Relaxed structures from a DFT study of the recoil ejection of O from the surface of initially bare cubic TaN(100), then modified (added O: 10.4 per nm²)

They can include metastable forms, forms that only their symmetry keeps from distorting, and reference structures, such as a clean host or a free molecule. Many lattices were held, and may come from another functional. Learned potentials proposed many of the starting structures, and made any amorphous part.

A slab (32 N, 8 O and 32 Ta atoms), relaxed in r2SCAN with the first 32 atoms held:
72
Lattice="8.7743 0 0 0 8.7743 0 0 0 23" pbc="T T F"
N 0 0 2
Ta 2.194 0 2
N 4.387 0 2
Ta 6.581 0 2
Ta 0 2.194 2
N 2.194 2.194 2
Ta 4.387 2.194 2
N 6.581 2.194 2
N 0 4.387 2
Ta 2.194 4.387 2
N 4.387 4.387 2
Ta 6.581 4.387 2
Ta 0 6.581 2
N 2.194 6.581 2
Ta 4.387 6.581 2
N 6.581 6.581 2
Ta 0 0 4.194
N 2.194 0 4.194
Ta 4.387 0 4.194
N 6.581 0 4.194
N 0 2.194 4.194
Ta 2.194 2.194 4.194
N 4.387 2.194 4.194
Ta 6.581 2.194 4.194
Ta 0 4.387 4.194
N 2.194 4.387 4.194
Ta 4.387 4.387 4.194
N 6.581 4.387 4.194
N 0 6.581 4.194
Ta 2.194 6.581 4.194
N 4.387 6.581 4.194
Ta 6.581 6.581 4.194
N 2.199 2.214 6.27
N 4.366 4.381 6.27
N 6.586 6.601 6.27
N 8.753 8.768 6.27
N 4.385 0.013 6.402
N 6.567 2.196 6.402
N 8.772 4.4 6.402
N 2.18 6.583 6.402
Ta 2.165 0.028 6.973
Ta 4.354 2.226 6.977
Ta 6.552 4.415 6.974
Ta 8.741 6.613 6.977
Ta 0.04 2.152 7.096
Ta 2.266 4.314 7.08
Ta 4.427 6.54 7.096
Ta 6.654 8.7 7.08
N 7.677 1.003 8.57
N 1.19 3.289 8.57
N 3.29 5.391 8.57
N 5.577 7.677 8.57
N 4.723 1.858 9.041
N 0.335 6.245 9.041
N 6.87 4.097 9.059
N 2.483 8.484 9.059
Ta 2.583 1.812 9.267
Ta 4.768 3.997 9.267
Ta 6.97 6.199 9.267
Ta 0.381 8.385 9.267
Ta 8.217 2.751 9.762
Ta 3.83 7.138 9.762
Ta 6.004 0.578 10.045
Ta 1.616 4.965 10.045
O 0.875 1.318 10.341
O 5.262 5.705 10.341
O 3.084 3.496 10.379
O 7.471 7.884 10.379
O 6.845 1.944 11.035
O 0.249 4.122 11.034
O 2.458 6.331 11.034
O 4.637 8.509 11.034
